Calculated properties

According to optPBE-vdW, the neutral titanium vacancy (7-fold site) in intermetallic Ti2Ni2Sn (P42/mnm) (40-atom cell) has an average DOS within approximately ±0.4 eV of the Fermi level of 0.704 states/eV per atom.

According to LDA, Nb2Ti3C5 (niobium titanium carbide) (C2/m) has an average DOS within approximately ±0.2 eV of the Fermi level of 0.293 states/eV per atom.